[r²SCAN] RhPS (Pca21): density = 6.06 g/cm³, energy above competing phases = -215 meV/atom, cohesive energy = 4.80 eV/atom; vs measured: RhPS (pyrite type): density = 6.14 g/cm³ (298 K, X-ray density)
[r²SCAN] delafossite AgAlO2 (R-3m): density = 6.29 g/cm³, energy above competing phases = -59 meV/atom, cohesive energy = 5.22 eV/atom
[r2SCAN+rVV10] LiAgAs₂Te₄ (P2₁/m): density = 5.56 g/cm³, energy above competing phases = 78 meV/atom, cohesive energy = 2.78 eV/atom
[r²SCAN] LiZn2 (P6/mmm): density = 5.21 g/cm³, cohesive energy = 1.67 eV/atom, states at Fermi level = 0.253 per eV per atom
[r²SCAN] LiBa₄Nb₃O₁₂ (R3m): density = 6.02 g/cm³, energy above competing phases = 35 meV/atom, cohesive energy = 6.27 eV/atom
[r²SCAN] NaTmHg₄Tl₂ (Amm2): density = 11.96 g/cm³, energy above competing phases = 28 meV/atom, states at Fermi level = 0.44 per eV per atom
[GGA-PBEsol] Cu₃In₂Al (P6/mmm): density = 7.26 g/cm³, states at Fermi level = 0.34 per eV per atom
[r2SCAN+rVV10] CdCl (Immm): density = 4.40 g/cm³, energy above competing phases = 74 meV/atom, cohesive energy = 2.32 eV/atom
[r²SCAN] Pb₆B₁₀O₂₁ (P1̄): density = 6.09 g/cm³, energy above competing phases = 1 meV/atom, cohesive energy = 5.96 eV/atom
[r²SCAN] Y₂GaSn₃ (Amm2): density = 6.59 g/cm³, energy above competing phases = 77 meV/atom, cohesive energy = 4.07 eV/atom, states at Fermi level = 0.55 per eV per atom
[r²SCAN] CsAgPb3 (I4mm): density = 8.43 g/cm³, energy above competing phases = 55 meV/atom, cohesive energy = 2.56 eV/atom, states at Fermi level = 0.51 per eV per atom
[r²SCAN] anti-NiAs-type RhB: density = 9.35 g/cm³, energy above competing phases = -64 meV/atom, cohesive energy = 6.25 eV/atom, states at Fermi level = 0.13 per eV per atom
[r²SCAN] LiInI (C2/m): density = 4.11 g/cm³, energy above competing phases = 116 meV/atom, cohesive energy = 2.56 eV/atom, states at Fermi level = 0.18 per eV per atom
[rev-vdW-DF2] Sc₂S₂BrCl (Pmm2): density = 3.09 g/cm³, energy above competing phases = 1 meV/atom
[r²SCAN] Th3Ru (Pnma): density = 11.67 g/cm³, energy above competing phases = 35 meV/atom, cohesive energy = 6.34 eV/atom, states at Fermi level = 1.01 per eV per atom
[r2SCAN+rVV10] GaThN (Cmcm): density = 8.50 g/cm³, cohesive energy = 6.03 eV/atom, states at Fermi level = 0.243 per eV per atom
[r2SCAN+D4] NbON (Pmmn): density = 5.65 g/cm³, energy above competing phases = 152 meV/atom
[GGA-PBEsol] LiPtGaAl (F4̄3m): density = 8.97 g/cm³, states at Fermi level = 0.24 per eV per atom
[r2SCAN+rVV10] CaTe (F4̄3m), NM calculation: density = 3.18 g/cm³, cohesive energy = 3.95 eV/atom; vs measured: CaTe (B1, Fm-3m): density = 4.33 g/cm³; CaTe (Fm-3m): cohesive energy = 662 kJ/mol (heats of formation)
[r²SCAN] Sb₂O₃(TeO₃) (P2₁): density = 5.28 g/cm³, energy above competing phases = 37 meV/atom, cohesive energy = 4.03 eV/atom
[r²SCAN] Na₂SnGeF₆ (R3m): density = 3.31 g/cm³, energy above competing phases = 59 meV/atom, cohesive energy = 4.05 eV/atom
[r²SCAN] LaTaON₂ (I2₁2₁2₁): density = 9.11 g/cm³, energy above competing phases = 25 meV/atom, cohesive energy = 7.09 eV/atom
[r²SCAN] Cs₂IrReO₈ (I4̄2m): density = 4.85 g/cm³, energy above competing phases = 70 meV/atom, cohesive energy = 4.69 eV/atom
[r2SCAN+rVV10] La₂O₂Te (I4/mmm): density = 6.57 g/cm³, cohesive energy = 6.67 eV/atom
[r²SCAN] LiCaAlH₆ (P312): density = 1.43 g/cm³, energy above competing phases = 10 meV/atom, cohesive energy = 2.75 eV/atom
[r2SCAN+rVV10] KAu(IO₃)₄ (P1): density = 5.52 g/cm³, energy above competing phases = -7 meV/atom, cohesive energy = 3.00 eV/atom
[r²SCAN] ScRh₂Sn (Fm3̄m): density = 9.30 g/cm³, energy above competing phases = 19 meV/atom, states at Fermi level = 0.47 per eV per atom
[r²SCAN] RbReO₄ (I4₁/amd): density = 4.73 g/cm³, energy above competing phases = 29 meV/atom, cohesive energy = 5.30 eV/atom; vs measured: RbReO4 (H0_4, I41/a): density = 4.99 g/cm³
[r²SCAN] Sr₃Y₃Cu₄Si₂ (P3m1): density = 4.25 g/cm³, cohesive energy = 3.93 eV/atom
[r2SCAN+rVV10] Zn₂(NH₂)F₃ (C2): density = 4.35 g/cm³, cohesive energy = 3.55 eV/atom
[r²SCAN] PdS (P4₂/mmc): density = 6.10 g/cm³, energy above competing phases = 8 meV/atom, cohesive energy = 3.99 eV/atom; vs measured: PdS (B34, P42/m): density = 6.6 g/cm³; PdS (P42/m): cohesive energy = 3.8 eV per atom
[r²SCAN] BaSrSi₄ (P3̄m1), NM calculation: density = 3.81 g/cm³, cohesive energy = 4.17 eV/atom, states at Fermi level = 0.212 per eV per atom